Simulation summary

At the rev-vdW-DF2 level, the band of the scissor of NH2 bonded to Al (mixed with the scissor of NH2 bonded to Hf; 4 modes per cell) at the reacting site before the step N-H* + N-Hf(NH2)3* → (N)2Hf(NH2)2* + NH3 (earlier: HfCl4 binds at N-H and loses Cl as HCl, then NH3 replaces the grafted group's Cl with NH2, releasing HCl (three times)) on AlN(10-10) slab with a single H adsorbed on every top-layer N and a single NH2 on every top-layer Al (0.9 nm² cell) shows a harmonic band position averaged over modes with intensities as weights of 1521 cm⁻¹. According to rev-vdW-DF2, the band of the O-H stretch of hydrogen-bonded OH bonded to Si (one mode per cell) at the reacting site after the step O-HfCl2(OH)* + H2O → O-HfCl(OH)2* + HCl (earlier: HfCl4 binds at O-H and loses Cl as HCl, then H2O replaces the grafted group's Cl with OH, releasing HCl) on α-cristobalite SiO2(101) slab bearing 4.9 single silanols (≡Si-OH) per square nanometer of surface (1.6 nm² cell) (remark: such values missed their lab check in r2SCAN+rVV10; the product may have lower forms) has a band position (harmonic approximation) of 3234 cm⁻¹.